{"compound": "Ca2IrAgC", "space_group": "P4/mmm", "method": "r2SCAN meta-GGA", "interband ε2 (0.5 eV)": 16, "interband ε2 (0.75 eV)": 18, "interband ε2 (1 eV)": 20, "interband ε2 (1.25 eV)": 21, "interband ε2 (1.5 eV)": 11, "interband ε2 (2 eV)": 6.0}
{"compound": "AlVMn2", "space_group": "Fm-3m", "method": "r2SCAN meta-GGA", "interband ε2 (0.5 eV)": 19, "interband ε2 (0.75 eV)": 16, "interband ε2 (1 eV)": 15, "interband ε2 (1.25 eV)": 21, "interband ε2 (1.5 eV)": 25, "interband ε2 (2 eV)": 15}